{"formula": "gamma-Mg₂GeO₄", "case": "at 5 GPa", "xc": "DFT-HSE06", "calculated electronic band gap [eV]": 5.50, "lab value": "Mg2GeO4 (spinel, Fd-3m): optical gap = 5.1 eV (film, spectroscopic ellipsometry)"}
{"formula": "CSe₂", "sg": "P4₂/mnm", "case": "at 2 GPa", "xc": "SOGGA", "remark": "doubtful", "hole eff. mass (directional harmonic avg.) [m_e]": 0.624}
{"formula": "Ta4WMo3", "sg": "Fmmm", "xc": "DFT-r2SCAN", "crystallographic density Dx [g cm⁻³]": 14.84, "average nearest-neighbor distance [Å]": 2.786, "cell length a [Å]": 6.444, "cell length b [Å]": 9.119, "c lattice constant [Å]": 18.21}
{"formula": "CClN", "sg": "Pmmn", "xc": "r²SCAN+D3(BJ)", "remark": "doubtful", "hole eff. mass (directional harmonic avg.) [m_e]": 4.171}
{"formula": "Sr₃Cd₂SnGe", "sg": "C2/c", "xc": "PET-OMat-S (machine-learned potential)", "E_f [eV/atom]": -0.47}
{"formula": "Ag₁₂CuAu", "sg": "Cmmm", "case": "-0.5% uniaxial strain along [100]", "xc": "DFT-r2SCAN", "longest Au bond length in the first coordination shell [Å]": 2.876}
{"formula": "ordered NiGe₀.₂₅Si₀.₇₅", "sg": "P4mm", "xc": "DFT-r2SCAN", "wavenumber of the lowest-lying optical phonon at the Brillouin zone centre (negative if imaginary) [1/cm]": 70.43}
{"formula": "CeAu₂Si₂", "sg": "I4/mmm", "xc": "DFT-PBEsol", "total magnetic moment per atom [μ_B/atom]": 0.12}